DFT results

r²SCAN run on MgLa2O4 (space group I4/mmm), -0.8% biaxial strain in the (001) plane finished: average volume per atom = 13.4 Å³/atom
rVV10 run on Ba2BiTaO6 (space group Pmm2) finished: average volume per atom = 18.1 Å³/atom